tetragonal Na2Ti2Sb2O [I4/mmm, #139], Na_Ti^0 defect, 35-atom supercell by GGA-PBEsol -> mean radial shift ⟨Δr⟩ of the defect's first neighbours (negative if inward) 0.114 Å, largest displacement of a host atom 0.134 Å
Mo2S2SeTe [P3m1], neutral Te interstitial, 24-atom cell, from the pure elements by DFT-LDA (remark: doubtful: it includes the strain energy of another functional's geometry) -> formation energy E_f 2.31 eV
Ga4Se3S, two-dimensional crystal by r²SCAN (remark: doubtful) -> E_vac − E_VBM 6.17 eV
ZrTi2N3 [P-3m1], neutral H interstitial, 24-atom cell, from the pure elements by rSCAN (remark: doubtful: it includes the strain energy of another functional's geometry) -> formation energy E_f 1.74 eV
trigonal Ga5AlN6 [P31m, #157], (10-10) facet, 4.8 Å thick film by r²SCAN -> E_vac − E_VBM 5.77 eV
orthorhombic SnGe2N4 [Imma, #74], Sn_Ge^0 defect (6-fold site), 28-atom host supercell, chemical potentials taken from the elemental phases by MACE-MPA-0 (machine-learned potential) -> formation energy E_f 0.48 eV
SnSb2Se2Te2 [Cm] by rVV10 -> unit-cell parameter a 7.455 Å, b 4.308 Å, c-axis lattice parameter 13.87 Å, volumetric mass density 5.879 g/cm3, mean nearest-neighbour distance 2.965 Å, mean separation ⟨d⟩ between tin and its 3 closest neighbors 2.994 Å
tetragonal barium disilicide (BaSi2) [I4_1/amd, #141] by r2SCAN+rVV10 -> N(E) within ~0.2 eV of EF 0.322 states/eV per atom
monoclinic HZO (HfZrO4) [P2_1, #4], (001) facet, 15.6 Å thick film by GGA-PBEsol -> surface formation energy 2.24 J/m^2
orthorhombic SrCaH4 [Pmc2_1, #26], (010) facet, 6.9 Å thick film by GGA-PBEsol -> calculated E_gap 2.79 eV
monoclinic GaAl2P3 [Cc, #9] by HSE06@PBE -> calculated Eg^dir 2.693 eV
rhombohedral ZrTiC [R3m, #160], (11-20) facet, 4.8 Å thick film by PW91 -> N(E) within ~0.2 eV of EF 1.039 states/eV per atom
monoclinic ZrSn2PtSe8 [P2/m, #10], two-dimensional crystal, 2-layer stack by LAK -> electron affinity (EA) 5.27 eV
NbWS2Te2 [P-6m2] by rev-vdW-DF2 (remark: doubtful) -> N(E) within ~0.4 eV of EF 0.532 states/eV per atom
tetragonal EuMnCoAs2 [I-4m2, #119] by r²SCAN -> maximum site-projected spin moment 6.766 μB
L21 MnCo2Si, (110) facet, 3.9 Å thick film by GGA-PBE -> N(E) within ~0.2 eV of EF 0.880 states/eV per atom, spin polarization ratio near the Fermi energy 4.08 %, maximum site-projected spin moment 3.502 μB